Computed values

3R-stacked bilayer MoSe2 (AbA BcB), out-of-plane pressure of 1 GPa, stacking labeled bottom to top, anions in uppercase; DFT (LDA) (remark: not checked against measurements); perpendicular distance between facing atomic planes of neighbouring layers: 2.929 Å; change in electrostatic potential from the bottom vacuum to the top vacuum: -84.4 mV; rigid-layer shear mode frequency: 23.4 1/cm; ω_LBM (rigid layers): 36.5 1/cm; energy difference between the two topmost valence bands at K: 96 meV; electrostatic potential offset Δφ of the upper layer relative to the lower (averaged over atomic positions): -79.4 mV
3R-stacked bilayer WSe2 (AbA BcB), anion sites in capitals, lowest plane first, at a biaxial strain of +2%; r2SCAN+rVV10 (remark: not checked against measurements); perpendicular distance between facing atomic planes of neighbouring layers: 3.253 Å; change in electrostatic potential from the bottom vacuum to the top vacuum: -53.9 mV; rigid-layer shear mode frequency: 14.2 1/cm; ω_LBM (rigid layers): 24.7 1/cm; energy difference between the two topmost valence bands at K: 61 meV; electrostatic potential offset Δφ of the upper layer relative to the lower (averaged over atomic positions): -53.1 mV
antiparallel bilayer SnSe2 with AbC AcB stacking, anion sites in capitals, lowest plane first, at a biaxial strain of -4%; optB86b-vdW (remark: not checked against measurements; sensitive to the choice of valence shells); perpendicular distance between facing atomic planes of neighbouring layers: 3.043 Å
α-In2Se3/α-In2Se3 bilayer (top layer fourfold side up, bottom layer fourfold side down, stacking AbBcA BaCcB), anion sites in capitals, lowest plane first, at a biaxial strain of -2%; DFT (LDA) (remark: not checked against measurements; a layer's own planes slip at some shifts, so it may keep its form only by symmetry); perpendicular distance between facing atomic planes of neighbouring layers: 2.837 Å; change in electrostatic potential from the bottom vacuum to the top vacuum: 35.2 mV; rigid-layer shear mode frequency: 13.1 1/cm; ω_LBM (rigid layers): 23.0 1/cm; electrostatic potential offset Δφ of the upper layer relative to the lower (averaged over atomic positions): 36.1 mV
WSSe/MoSe2 heterobilayer with AbA BaB stacking (WSSe on top, Se-W-S from bottom to top), anion positions in capital letters, lowest plane first, strained to remove the lattice mismatch; rev-vdW-DF2 (remark: not checked against measurements; sensitive to the choice of valence shells); perpendicular distance between facing atomic planes of neighbouring layers: 3.183 Å
antiparallel SnSe2/ZrSe2 heterobilayer with AbC AcB stacking (SnSe2 on top), anion positions in capital letters, lowest plane first, strained to remove the lattice mismatch; rev-vdW-DF2 (remark: not checked against measurements; sensitive to the choice of valence shells); perpendicular distance between facing atomic planes of neighbouring layers: 2.989 Å
an antiparallel bilayer of PtSe2 on HfSe2 in AbC AcB stacking, sites lettered from the bottom, anions in capitals, strained to a common lattice; rev-vdW-DF2 (remark: not checked against measurements; sensitive to the choice of valence shells); perpendicular distance between facing atomic planes of neighbouring layers: 3.018 Å
antiparallel bilayer PtS2 with AbC AcB stacking, sites labeled bottom to top, uppercase for anions and lowercase for cations; DFT (LDA) (remark: not checked against measurements); perpendicular distance between facing atomic planes of neighbouring layers: 2.634 Å; change in electrostatic potential from the bottom vacuum to the top vacuum: 140.1 mV; rigid-layer shear mode frequency: 22.7 1/cm; ω_LBM (rigid layers): 33.7 1/cm; electrostatic potential offset Δφ of the upper layer relative to the lower (averaged over atomic positions): 130.6 mV
an antiparallel bilayer of SnSe2 on GaSe in AbbA BaC stacking, sites lettered from the bottom, anions in capitals, strained to a common lattice; rev-vdW-DF2 (remark: not checked against measurements; sensitive to the choice of valence shells); perpendicular distance between facing atomic planes of neighbouring layers: 3.149 Å
a bilayer of GaSe-type In2SSe (S-In-In-Se from the bottom) on InSe in AbbA BccB stacking, sites lettered from the bottom, anions in capitals, strained to a common lattice; rev-vdW-DF2 (remark: not checked against measurements; sensitive to the choice of valence shells); perpendicular distance between facing atomic planes of neighbouring layers: 2.955 Å
a bilayer of H-MoSTe (S-Mo-Te from the bottom) on WSe2 in AbA BcB stacking, sites lettered from the bottom, anions in capitals, strained to a common lattice; DFT (LDA) (remark: not checked against measurements); perpendicular distance between facing atomic planes of neighbouring layers: 2.873 Å; change in electrostatic potential from the bottom vacuum to the top vacuum: 1184.4 mV; rigid-layer shear mode frequency: 20.9 1/cm; ω_LBM (rigid layers): 30.6 1/cm
2L GaS in the parallel AbbA BccB structure, sites labeled bottom to top, uppercase for anions and lowercase for cations; rev-vdW-DF2 (remark: not checked against measurements; sensitive to the choice of valence shells); perpendicular distance between facing atomic planes of neighbouring layers: 3.120 Å